Simulation summary

crystal	case	functional	remark	result
gas-phase reaction Rh(acac)3 → Rh(acac)2 + acac	acac: acetylacetonate	optB88-vdW//PBE0-D3(BJ)	not checked against measurements	reaction enthalpy at 298 K 305.7 kJ/mol
homogeneous gas reaction NbCl5 + SiCl2 → Nb(SiCl3)Cl4 (bond insertion)	-	CCSD(T)//ωB97X-D3(BJ)	the same calculation in ωB97M-V missed its lab check on transition metals' reaction enthalpies	reaction enthalpy at 298 K -136.2 kJ/mol
the gas-phase reaction MoO2Br2 + cyclo[OSiH2OSiH2OSiH2] → MoO2(OSiH2OSiH2OSiH2Br)Br	second reactant: a molecular model of a siloxane ring of three Si; surface modeled: silica	r²SCAN-D4//ωB97X-D3(BJ)	not checked against measurements	reaction enthalpy at 298 K -5.7 kJ/mol
the gas-phase reaction AsEt3 + NH3 → AsEt2(NH2) + C2H6	-	ωB97M-V//PBE0-D3(BJ)	not checked against measurements	reaction enthalpy at 298 K -6.5 kJ/mol; Gibbs energy of reaction at 298 K and 1 bar -10 kJ/mol; Gibbs energy of reaction at 500 K and 1 bar -13 kJ/mol; Gibbs energy of reaction at 700 K and 1 bar -17 kJ/mol